DFT results

| Compound | Case | Method | Remark | F–Ta bond length to the surface [Å] | Perpendicular height above the outermost heavy atom of the adsorbate-free substrate [Å] |
|---|---|---|---|---|---|
| distorted, bare (100) slab of cubic TaN | F atom (bonded to Ta of the surface; one of 4 alike) of reacted SF4 (split into S (on Ta) and 4 × F (on Ta)), adsorbed at a surface density of 0.65 × 10¹⁴ per cm² | r²SCAN+rVV10 | the thin slab distorts; the surface is metastable, as it has a lower form; other products may be lower | 1.89 | 1.4 |